Computed values

At the r²SCAN+rVV10 level, a shorted MIM capacitor with a wurtzite Al0.86Sc0.14N(0001) dielectric and Rh(111) electrodes (8 cation monolayers, minority cation in zigzag chains, fcc Rh lattice-matched to the film, abrupt monodomain model, interface on the head side of the polarization) (remark: not checked against measurements) shows an areal density of contacts from the film's N to the electrode's Rh of 1.6 per nm², a shortest length of contacts from the film's N to the electrode's Rh of 2.40 Å, a mean length of contacts from the film's N to the electrode's Rh of 2.40 Å, an areal density of contacts from the film's Al to the electrode's Rh of 23.0 per nm², a shortest length of contacts from the film's Al to the electrode's Rh of 2.47 Å and a mean length of contacts from the film's Al to the electrode's Rh of 2.76 Å.